According to PBE0-D3(BJ)//ωB97X-D3(BJ), gaseous SnI⁻ (triplet, anion of: tin monoiodide) (remark: the singlet is spin-contaminated, so the true gap is probably about twice this) has an electronic energy of the singlet state with respect to the triplet state of 0.23 eV.
At the B2GP-PLYP-D3(BJ)//ωB97X-D3(BJ) level, gaseous TaS⁺ (triplet, cation of: tantalum monosulfide) (remark: the singlet is spin-contaminated, so the true gap is probably about twice this; a ground state's spin is unsure) shows an electronic energy of the singlet state with respect to the triplet state of 0.06 eV.
At the B2GP-PLYP-D3(BJ)//ωB97X-D3(BJ) level, gaseous HfMe⁻ (triplet, anion of: methylhafnium) (remark: the singlet is spin-contaminated, so the true gap is probably about twice this; more diffuse functions might bind the anion more; the ion is at best metastable) shows an electronic energy of the singlet state with respect to the triplet state of 0.20 eV.
At the r²SCAN-D4//ωB97X-D3(BJ) level, gaseous TiF(NMe2) (name: (dimethylamido)fluorotitanium) (remark: the singlet is spin-contaminated, so the true gap is probably about twice this) shows an electronic energy of the singlet state with respect to the triplet state of 0.39 eV.
At the r²SCAN-D4//ωB97X-D3(BJ) level, gaseous RhI4⁺ (triplet, rearranged, cation of: rhodium tetraiodide) (remark: the singlet is spin-contaminated, so the true gap is probably about twice this; a ground state's spin is unsure) shows an electronic energy of the singlet state with respect to the triplet state of 0.06 eV.
At the r²SCAN-D4//ωB97X-D3(BJ) level, gaseous IrCp(PH3) (name: (cyclopentadienyl)(phosphine)iridium) (remark: the singlet is spin-contaminated, so the true gap is probably about twice this) shows an electronic energy of the singlet state with respect to the triplet state of 0.20 eV.
At the B2GP-PLYP-D3(BJ)//ωB97X-D3(BJ) level, gaseous OsMe2 (name: dimethylosmium) (remark: the singlet is spin-contaminated, so the true gap is probably about twice this) shows an electronic energy of the singlet state with respect to the triplet state of 0.42 eV.
According to B2GP-PLYP-D3(BJ)//ωB97X-D3(BJ), gaseous MnO2F (name: fluorodioxomanganese) (remark: the singlet is spin-contaminated, so the true gap is probably about twice this; a ground state's spin is unsure; spin-contaminated) has an electronic energy of the singlet state with respect to the triplet state of -0.84 eV.
At the r²SCAN-D4//ωB97X-D3(BJ) level, gaseous IrCp(CNMe) (name: (cyclopentadienyl)(methyl isocyanide)iridium) (remark: a ground state's spin is unsure) shows an electronic energy of the singlet state with respect to the triplet state of 0.10 eV.
According to B2GP-PLYP-D3(BJ)//ωB97X-D3(BJ), gaseous SiEt⁻ (triplet, anion of: ethylsilicon) (remark: the singlet is spin-contaminated, so the true gap is probably about twice this) has an electronic energy of the singlet state with respect to the triplet state of 0.21 eV.
At the r²SCAN-D4//ωB97X-D3(BJ) level, gaseous Te(vinyl)⁺ (triplet, cation of: vinyltellurium) (remark: the singlet is spin-contaminated, so the true gap is probably about twice this) shows an electronic energy of the singlet state with respect to the triplet state of 0.27 eV.
According to r²SCAN-D4//ωB97X-D3(BJ), gaseous TiCpCl (name: chloro(cyclopentadienyl)titanium) (remark: the singlet is spin-contaminated, so the true gap is probably about twice this) has an electronic energy of the singlet state with respect to the triplet state of 0.36 eV.